{"compound": "a single Cu adatom on W(110) with Mo in a quarter of its top layer", "method": "PBEsol", "remark": "the same calculation in r2SCAN+rVV10 missed its lab check on metal adatoms; the added element's arrangement is assumed", "adsorption energy from the free atom (negative if bound) [eV]": -3.876}
{"compound": "oxidative attack of H₂O₂ on the Si–Ge bond of the Si(GeH₃)₂F–GeH₃ cluster model of SiGe in water", "system": "1 M etchant, +3 explicit H2O, multi-step oxidation", "method": "LC-ωPBE-D3(BJ)/SMD//B3LYP-D4", "remark": "this method missed its lab check; the change with temperature is unreliable; ωB97M-V's barriers for Ge and SiGe are far above those from measured etch rates", "log10 of the Eyring rate per bond in s⁻¹ (80 °C, 1 mol/L of etchant)": -4.7}
{"compound": "wurtzite AlN with Ca on 16.7% of the cation sites and Si on 16.7% of the cation sites", "system": "stress-free, one quasi-random Al32Ca8Si8N48 cell", "method": "r2SCAN+rVV10", "effective coordination number of Al": 3.8, "mean bond length of Al [Å]": 1.893, "effective coordination number of Ca": 4.0, "mean bond length of Ca [Å]": 2.254, "effective coordination number of Si": 3.8, "mean bond length of Si [Å]": 1.772}
{"compound": "HF + bare WC(0001) (W-terminated) system", "system": "molecularly adsorbed at 1.14 per nm²", "method": "RPBE", "remark": "the same calculation in r2SCAN+rVV10 missed its lab check", "adsorption energy (negative if bound) [eV]": -0.10}
{"compound": "RuO₄ adsorbed on H-terminated Si(111), with one H on each top Si atom", "system": "molecularly adsorbed at 0.87 per nm²", "method": "CCSD(T)-corrected RPA+rSE//r2SCAN+rVV10", "remark": "not checked against measurements; at best metastable, as a reacted form is lower in r2SCAN+rVV10; a bond of the surface opens", "adsorption energy (negative if bound) [eV]": -2.98}
{"compound": "hydroxylated bixbyite In2O3(111), with 3.4 bridging OH per nm², after adsorbing 2.3 HCl per nm²", "system": "reaction HCl(g) → HCl(surface, split or whole), 1.78 nm² cell", "method": "r2SCAN+rVV10", "remark": "not checked against measurements; a rebuilt layer, which a real surface needn't reach", "mean reaction energy (from zero up to this coverage) [eV]": -1.94, "mean reaction energy (from 1.1 per nm² up to this coverage) [eV]": -1.72}
{"compound": "ordered Ga₀.₁₂₅Al₀.₈₇₅N", "space_group": "Cm, no. 8", "system": "Feᵢ center, alloy with ordered site occupancies", "method": "DD-RSH-CAM", "remark": "a lower state may be missing; this method missed its lab check on levels", "emission width at 300 K (hole capture at charge +1) [eV]": 0.65}
{"compound": "gas-phase electron-impact dissociative ionization Sr(OH)₂ + e⁻ → OH⁺ + Sr(OH) + 2e⁻", "method": "B2GP-PLYP-D3(BJ)//ωB97X-D3(BJ)", "remark": "not checked against measurements", "thermochemical threshold energy at 0 K [eV]": 17.34}
{"compound": "amorphous SiO2 with 4.1 OH per nm²", "system": "reaction O-H* + MoO2Cl2 → O-MoO2Cl* + HCl at a full inhibitor layer of acetylacetone (enol) (bound by Hacac → C5H7O2* + H*; 0.7 per nm²), 1.45 nm² cell, gas at 10 Pa", "method": "transition-state theory on optB88-vdW//r2SCAN+rVV10", "remark": "not checked against measurements; one patch of a glass that a learned potential made; the slab has a lower form; with estimated vibrations", "Arrhenius activation energy of the reaction from the adsorbed state (400 °C) [eV]": 0.73, "log10 of the rate constant of the reaction from the adsorbed state in s⁻¹ (400 °C)": 6.9, "log10 of the reverse rate constant in s⁻¹ (400 °C)": 9.0, "Arrhenius activation energy of desorption of the gaseous product (400 °C) [eV]": 0.42, "log10 of the rate constant of desorption of the gaseous product in s⁻¹ (400 °C)": 11.9, "log10 of the reaction probability per collision (400 °C)": -2.8}
{"compound": "amorphous In-Zn oxide (In:Zn = 1:1)", "system": "Zn atom (bonded to 4 O; 2.89 Å from the defect) at interstitial H (charge -1; as H on metal; nearest metals Zn at 1.7 Å, Zn at 1.8 Å, In at 2.8 Å, Zn at 2.9 Å and Zn at 3.1 Å)", "method": "r2SCAN", "remark": "not checked against measurements; a learned potential made the glass; usually not the lowest form at this charge; without the cell's charged background, about 0.2 eV higher per unit of positive charge; with the core hole its sign may differ", "initial-state Zn 1s binding-energy shift (relative to its element's mean in the defect-free film) [eV]": -0.17, "initial-state Zn 1s binding-energy shift (relative to the same atom without the defect) [eV]": 0.00}
{"compound": "perovskite BaTiO3 with 7 Zr for Ti in 8 formula units", "system": "one quasi-random cell, stress-free", "method": "r2SCAN+rVV10", "remark": "not checked against measurements", "energy relative to 0.125 perovskite BaTiO3 + 0.875 perovskite BaZrO3 [meV per formula unit]": 27.8}
{"compound": "gas-phase reaction GaH2(NHMe) → GaH2 + NHMe", "method": "CCSD(T)//PBE0-D3(BJ)", "remark": "not checked against measurements", "bond dissociation enthalpy at 298 K [kJ/mol]": 371.3}
{"compound": "[Ni(H₂O)₆]²⁺ + C₄H₂O₄²⁻ = [Ni(C₄H₂O₄)(H₂O)₅] + H₂O (aqueous)", "system": "ligand, in any protonation state: maleate", "method": "ωB97M-V/C-PCM//B3LYP-D4 with no outer waters", "remark": "the same calculation in ωB97M-V/SMD missed its lab check", "log10 of the binding constant at 25 °C": 20.3}
{"compound": "argutite (GeO₂)", "system": "F_{O}-Vac_{Ge} associate, charge -2, spin 1/2, about Cs symmetry, nucleus: Ge with 6 O at 1.75 to 1.98 Å, 4.32 Å from the atom with the most spin", "method": "DD-PBE0 on HSE06 geometries", "remark": "the isotropic part lacks core polarization", "isotropic ⁷³Ge hyperfine coupling a [MHz]": 1.25, "axial ⁷³Ge hyperfine coupling b (A∥ = a + 2b) [MHz]": 0.01}
{"compound": "reaction Ru(C2H5)Cp(CO)* → RuCp(CO)* + C2H5* on Ru(10-15)", "method": "optB88-vdW//rev-vdW-DF2", "remark": "this method puts whole depositions too far uphill", "reaction energy (each species adsorbed separately) [eV]": -0.67}
{"compound": "pristine MgO(100)", "system": "etch step *MgF + HF(g) → *MgF-F + H (on 1 O) (HF splitting its H-F bond; once the site has reacted with 1 HF), 1.41 nm² surface cell", "method": "rev-vdW-DF2//r2SCAN+rVV10", "remark": "not checked against measurements; a lower path may exist; the product isn't quite the equation's; the saddle may be that of another motion", "reverse barrier (from the adsorbed state) [eV]": 0.53}